DFT results

- amorphous In-Zn oxide (In:Zn = 2:1), In atom (bonded to 6 O; 3.99 Å from the defect) at an O vacancy holding one H (charge -1; as H on metal; the missing O was bonded to 3 In and 1 Zn; nearest metals In at 1.8 Å, In at 2.3 Å, Zn at 2.7 Å, In at 3.7 Å and In at 3.8 Å): r²SCAN (remark: not checked against measurements; a learned potential made the glass; it may ionize in a larger cell; metals trap two of the electrons, and in HSE06 such forms are almost never as stable as charge +1; without the cell's charged background, about 0.2 eV higher per unit of positive charge; with the core hole its sign may differ) initial-state In 1s core-level binding energy shift relative to the In average in the defect-free film 0.34 eV, initial-state ΔBE(In 1s) vs. the same atom without the defect 0.12 eV
- 4H-SiC (P63mc) with In on 0.781% of the Si sites (3.8×10²⁰ cm⁻³), periodic array of neutral dopants, site beside 4 C (hexagonal), at the undoped r2SCAN lattice, site symmetry 3m, no spin-orbit coupling: r²SCAN (remark: not checked against measurements; another form is close in energy, and other methods may prefer it; its carriers are neither clearly free nor bound) ΔE_CBM (doped minus undoped, host cores aligned) 0.024 eV, unfolded spectral weight of the conduction band minimum 98 %, In character of the CBM 0.5 %, energy of the minority-spin conduction band edge relative to the majority-spin edge 0.001 eV
- α-cristobalite SiO₂(101) terminated by 4.9 non-geminal single silanol groups per nm², reaction O-SiH2(SiH3)* + O3 → O-SiH(SiH3)(OOOH)* (oxidant's insertion; following O-H* + Si3H8 → O-SiH2(SiH3)* + SiH4; the grafted Si is bonded to one O of the surface), surface cell area 1.63 nm²: RPBE//r2SCAN+rVV10 (remark: not checked against measurements) energy of adsorption before reaction, with negative values for bound states 0.08 eV, energy change on going from the separated reactants to the product -2.79 eV, E(product, best site found) − E(separated reactants) -2.98 eV
- gas-phase ion-pair formation e⁻ + SbCl2(NMe2) → SbCl2⁻ + NMe2⁺ (rearranged) + e⁻: PBE0-D3(BJ)//ωB97X-D3(BJ) (remark: not checked against measurements; a ground state's spin is unsure) thermochemical threshold at 0 K 6.39 eV
- a-InGaZnO (In:Ga:Zn = 2:3:1), Ga atom (neighbours O at 1.86, 1.86 and 1.88 Å; nearest metal Ga at 2.82 Å; 1.63 Å from the defect) with the most spin in its sphere at an O vacancy with one H 2.3 Å away (charge 0; as H on metal; the missing O was bonded to 2 Ga and 1 Zn; the metals nearest to the vacant site are Ga at 1.6 Å, Zn at 2.6 Å, Ga at 2.9 Å, Zn at 3.4 Å and Ga at 3.4 Å): LAK on r2SCAN geometries (remark: a learned potential made the glass; this form is never the stable one in HSE06) s-projected atomic spin population (PAW sphere) 0.177 electrons, np↑ − np↓ within the atomic PAW sphere 0.131 electrons, spin-up minus spin-down d occupation in the atom's PAW sphere -0.003 electrons
- diamond cubic elemental silicon, C–In defect pair (C_Si–In_Si), charge 0, spin 1/2, about Cs symmetry, nucleus: Si with 3 Si at 2.32 to 2.34 Å and 1 In at 2.61 Å, with the most spin, mean of 2 alike: r2SCAN on HSE06 geometries (remark: the cell is far too small for this state; the isotropic part lacks core polarization) ²⁹Si isotropic hyperfine coupling constant -16.6 MHz, anisotropic ²⁹Si hyperfine constant b (A∥ = a + 2b) -8.88 MHz
- amorphous In-Zn oxide (In:Zn = 1:5), O atom (neighbours Zn at 1.96 Å (which has 4 O), Zn at 1.98 Å (4 O), Zn at 2.06 Å (5 O), In at 2.23 Å (6 O)), defect-free, quenched sample 3, 1 eV broadening, energy scale calibrated to ZnO's measured peak: r2SCAN with half a core hole (remark: not checked against measurements; a learned potential made the glass) oxygen K-edge photoabsorption cross section at peak 1 of 2 0.95 Mb, maximum cross-section σ_max of O K-edge absorption peak 2 of 2 1.29 Mb
- conversion of cyclo[C(CF₃)CHC(CF₃)OSiO]* into SiOC(CF₃)(CHC(CF₃)(O))* on copper(111): RPBE//rev-vdW-DF2 (remark: only an estimate, as no saddle converged; the top lies below the separated reactants or products) forward activation barrier from the adsorbed reactant 1.13 eV
- clean α-Al₂O₃(0001) surface, surface Al atom (bonded to H and 3 O; 0.5 Å above the adsorbate-free surface's top heavy atom) beside the adsorbed product of the step SiH3* → SiH2* + H* (earlier: SiH3(NiPr2) dissociates at its bond to NiPr2), surface coverage 0.73 nm⁻²: r2SCAN+rVV10 (remark: the product may have lower forms) d(Al–H) 1.58 Å, shortest Al-O bond distance 1.75 Å, max. Al-O bond distance 1.85 Å
- hydroxylated wurtzite ZnO(0001), with 5.6 bridging OH per nm², loss peak (mostly the O-H stretch of OH bonded to three Zn) in the infrared difference spectrum (after less before, reacting groups only, field normal to the surface, 20 cm-1 line width) of the step O-H* + HfCl4 → O-HfCl3* + HCl, 1.1 nm² cell: r2SCAN+rVV10 (remark: not checked against measurements; the slab has an unscreened polarization field; the product may have lower forms) lost infrared intensity, normalised to one cell and quoted for a single line of matching height 4.1 km/mol
- amorphous Ga2O3, reaction Ga-O + NH3 → Ga-NH2 + H-O of one molecule with one Ga-O bond, at one 1.88 Å bond picked as typical, with the attacked Ga bonded to 4 O, and the leaving O to 3 Ga at angles of 123° and 136° to the bond, with the molecule beside it, before it reacts: r2SCAN+rVV10 (remark: a learned potential made the glass; other bonds change too) distance of the departing oxygen atom from the attacked gallium atom 1.85 Å, Ga(attacked)–N(molecule) distance 2.89 Å, separation of the migrating hydrogen from the molecule-derived nitrogen 1.02 Å, r(leaving O···transferred H) 3.13 Å
- As vacancy with added H near the interface of Al₂O₃ on cation-terminated In₀.₅Ga₀.₅As(001), 7.9 Å inside In₀.₅Ga₀.₅As from interface 1, the cation-terminated top In₀.₅Ga₀.₅As (001) surface capped by Al₂O₃: HISS (remark: one site in one model; not checked against measurements) reaction energy ΔE of passivation by atom exchange with H₂ molecules, for a Fermi level in the middle of the In₀.₅Ga₀.₅As band gap (ΔE < 0 if exothermic) -0.13 eV
- cubic yttrium sesquioxide (Ia3̄, #206), Sb-on-Y substitution, at the Y site with 6 O neighbors (average distance 2.28 Å), spin moment 1 μB in the -1 charge state and 0 μB in the -2 charge state: HISS (remark: one charge is never the lowest (negative U); the host also self-traps holes; such values missed their lab check) vertical emission energy for recombination of a valence band hole with the defect in charge state -2 3.71 eV, vertical valence-band-to-defect transition energy, initial charge -1 6.06 eV
- HfZrO4 (Pc), La on Hf's site next to interstitial H, polar orthorhombic phase, Hf and Zr in alternate (001) planes, charge +1, spin 1/2, about C1 symmetry, nucleus: Zr with 7 O at 2.01 to 2.35 Å, 2.11 Å from the atom with the most spin: r2SCAN on HSE06 geometries (remark: a lower, rearranged state exists) quadrupole interaction constant eQV_zz/h for zirconium-91 -15.9 MHz, site spin magnetisation (Voronoi-cell integration) -0.011 electrons
- H-terminated Ge(100)-(2×1) (one H per dimer atom), etch step (*Ge)2GeI2 → the surface without it + GeI2(g) (GeI2 leaving; once the site has reacted with 1 HI), 1.28 nm² supercell: transition-state theory on rev-vdW-DF2//r2SCAN+rVV10 (remark: r2SCAN+rVV10 missed its lab check on barriers; the products lie above the transition state; the saddle may be that of another motion) decadic logarithm of the rate coefficient in s⁻¹ for passage over the barrier at 25 °C -5.1, decadic logarithm of the rate coefficient in s⁻¹ for passage over the barrier at 250 °C 3.1, decadic logarithm of the rate coefficient in s⁻¹ for passage over the barrier at 600 °C 7.6
- alpha-quartz germanium(IV) oxide (P3₁21, #152), Al–F defect pair (Al_Ge–F_O), charge +1, spin 1/2, about C1 symmetry, nucleus: Al with 3 O at 1.68 to 1.82 Å and 1 F at 1.77 Å, part of the defect, 1.82 Å from the atom with the most spin: HSE (remark: HSE06, which gave the structure, may spread the hole too far; the isotropic part lacks core polarization) isotropic component of the aluminum-27 hyperfine interaction -30.1 MHz, ²⁷Al anisotropic hyperfine constant b (A∥ = a + 2b) 1.12 MHz
- first transition state in the aqueous cleavage of the In-O bond of In(OH)2(H2O)-OSi(OH)3 (a cluster model of a silicate of In) by HF2⁻, 3 further explicit waters, etchant at 1 mol/L, a path on which the metal first binds the new group; at this point: In-F forms: ωB97M-V/SMD//B3LYP-D4 In–O(leaving group) Wiberg bond index 0.46, partial charge on the central In from IAO population analysis 1.56 e, IAO atomic charge on the departing O atom -1.04 e, Wiberg bond order of the In–F bond being formed 0.14
- reaction Hf(CH3)(NH2)Cp2* → Hf(CH3)Cp2* + NH2* on Hf/N-terminated HfN(100): RPBE//rev-vdW-DF2 forward activation barrier from the adsorbed reactant 0.84 eV
- shorted capacitor of tetragonal (P4mm) BaTiO3 (001) between Ru(0001) electrodes, 11 cation planes thick, ending in TiO2, hcp Ru strained to fit the film, abrupt single-domain model, planes counted from the interface that the polarization points away from: r2SCAN+rVV10 (remark: not checked against measurements) out-of-plane component of the cation–anion relative polar displacement for cation layer 7 0.06 Å, out-of-plane component of the cation–anion relative polar displacement for cation layer 8 0.04 Å, out-of-plane component of the cation–anion relative polar displacement for cation layer 9 0.03 Å, out-of-plane component of the cation–anion relative polar displacement for cation layer 10 0.03 Å, out-of-plane component of the cation–anion relative polar displacement for cation layer 11 -0.06 Å
- acetylacetone (enol) adsorbed on GaN(0001), with three F for every four top Ga atoms, 0.95 intact molecules per nm²: r2SCAN+rVV10 (remark: the slab has an unscreened polarization field; a bond of the surface opens) d_min(O_ads-Ga_surf) 1.92 Å, shortest hydrogen bond donated by the adsorbate's O-H group, H···F distance 1.39 Å, largest change in carbon-oxygen bond length on adsorption 0.034 Å, largest C-C bond length change upon adsorption -0.032 Å, largest change in oxygen-hydrogen bond length on adsorption 0.012 Å
- Ga₃AlP₄ (P4̄3m, #215), Sr-on-Ga substitution, ordered alloy: r²SCAN QTAIM charge of the Sr atom with the defect in the +1 charge state 1.44 e, QTAIM charge of the Sr atom with the defect in the 0 charge state 1.41 e, QTAIM charge of the Sr atom with the defect in the -1 charge state 1.40 e
- CHCCHCC on Al/Co-terminated CoAl(110) with 3.3 preadsorbed I atoms/nm², 0.91 nm² surface supercell: rev-vdW-DF2 (remark: this method missed its lab check on clean surfaces) formation energy w.r.t. CH₄(g) + H₂(g) 6.80 eV, change in adsorbate binding energy from the clean surface (positive = weakened, negative = strengthened) 0.83 eV
- Ti(CH₃)Cl₃* + H* → Ti(CH₃)Cl₂* + HCl* at the Al-terminated (110) facet of Al₃Ti with 17.1 H per nm² already preadsorbed, 1.4 nm² surface supercell: rev-vdW-DF2 (remark: the barrier may be too high, as the path starts above the reactants' lowest state; the surface itself rearranges; the layer rearranges into a higher form than its reference, and a lower one may exist; the search may have missed a lower arrangement of the layer; a lower path, on which other bonds change too, may exist) TS Ti···Cl distance (bond cleavage) 3.83 Å, Cl···H distance in the TS geometry (bond making) 1.35 Å, magnitude of the imaginary frequency at the transition state in the rigid-slab approximation 21 1/cm, transition-state net Bader charge of the adsorbate -1.23 e, ZPE(TS) − ZPE(reactant state) 0.01 eV
- TiTaN₂ (I4₁/amd, #141), O bound to the N vacancy, O next to 3 Ta, 3 Ti and 2 N, vacancy formation included, O from H₂O releasing H₂, removed N referenced to the pure element: r2SCAN+rVV10 on rescaled r2SCAN geometries (remark: not checked against measurements; the real crystal is probably full of vacancies, unlike this ideal one) solution energy without ZPE correction 1.08 eV, solution energy E_sol with r²SCAN ZPE 0.83 eV